First-principles data

crystal  symmetry  case  method  remark  result
K2NaSbCl6  R3  Sr_K center (site 2 of 2), 1 in every 8 substituted  GGA-PBEsol  doubtful: a missing or small moment may come from starting with too little spin, or none  theoretical widest band gap in the vicinity of the Fermi level 3.181 eV; theoretical E_LUMO − E_HOMO 0.000 eV
Y5Ag2In  I4/mcm  Hg_In center, 1 in every 4 substituted  PET-OMAD-S (machine-learned potential)  -  energy of substitution 0.07 eV
(1 0 0)-oriented BaCuSi surface  P4/nmm  10.4 Å thick layer  HSE  -  DOS within ~0.2 eV of EF 0.300 states/eV per atom
CaMgAuAl  C2/m  (001) surface, 22.7 Å film  PBEsol+D3(BJ)  doubtful: it includes the strain energy of another functional's geometry  specific surface energy 1.36 J m-2
Ti3Sn  Pm-3m  Ca_Sn center, 1 in every 8 substituted  r²SCAN  -  energy of substitution 3.76 eV
HfSbSe4  C2/m  neutral Sb_Hf center, supercell size: 36 atoms, reference: pure elements  HSE06+D3(BJ)  doubtful: it includes the strain energy of another functional's geometry  E_form 4.14 eV
BaZnSn2  C2/c  Au_Zn center, 1 in every 8 substituted  MVS  -  DOS within ~0.4 eV of EF 0.247 states/eV per atom
stannite Cu2CdGeTe4  -  Mo_Cd center, 1 in every 5 substituted  r2SCAN+rVV10  doubtful: the moment doesn't fit the electron count, so bands are partly filled on this k-mesh  net spin magnetic moment per cell 1.5 Bohr magnetons; maximum spin magnetic moment on a single atom 1.108 Bohr magnetons
Ba2AgZn7  P-4m2  Au_Zn center (site 3 of 5), 1 in every 28 substituted  HSE  doubtful: it relaxed to a cell whose proportions differ from the given one's by over 8%  DOS within ~0.4 eV of EF 0.482 states/eV per atom
CuMnZrS4  Imma  neutral Vac_Zr center, supercell size: 28 atoms, reference: pure elements  GGA-PBEsol  -  E_form 5.58 eV
(0001)-oriented Pd3Te2 surface  R32  10.6 Å thick layer  r2SCAN+rVV10  -  E_vac − EF 5.13 eV
cubic Laves phase ZrMo2  -  neutral Zr_Mo center, supercell of 24 atoms  HSE  -  DOS within ~0.4 eV of EF 0.453 states/eV per atom